Simulation summary

An Al–Ta defect pair (Al_{Zr}–Ta_{Zr}) in monoclinic ZrO2 (space group #14) (charge -1, spin 1/2, about C1 symmetry, nucleus: Zr with 7 O at 2.04 to 2.28 Å, 3.4 Å from the atom with the most spin) was studied in HSE06 hybrid DFT (remark: not checked against measurements), where its ⁹¹Zr quadrupole coupling constant CQ equals -20.0 MHz and its quadrupole asymmetry parameter equals 0.26.
Within TASK, O interstitial near SiO2 on both polar faces of GaN (5.1 Å into the GaN from interface 2, the N face, (000-1), of GaN against SiO2, bonded to 4 Ga at charge +2, bonded to 3 Ga at charge -2) (remark: one site in one model; a metastable level in HSE06; includes a wider rearrangement of the stack; the defect moves or rebonds away from this site; the same calculation in HSE06 missed its lab check) is found to have a Fermi level position above the GaN VBM where the stable charge state changes between +2 and 0 of 1.17 eV.
Ar trapped at a vacancy of Hf in HfN (space group Fm-3m) (Ar next to 6 N and 12 Hf, including the vacancy's formation, Ar taken from Ar gas, removed Hf referred to the pure element) was studied in r2SCAN meta-GGA (remark: not checked against measurements), where its E_sol (no ZPE) equals 7.10 eV and its ZPE-corrected solution energy equals 7.16 eV.
In-site W (W_{In}) in InP (net spin moment: 2 μB for charge +1, 1 μB for charge 0) was studied in HISS, where its generalized coordinate change ΔQ, charge states +1/0 equals 1.39 amu^½ Å and its maximum atomic displacement between charge states +1 and 0 equals 0.04 Å.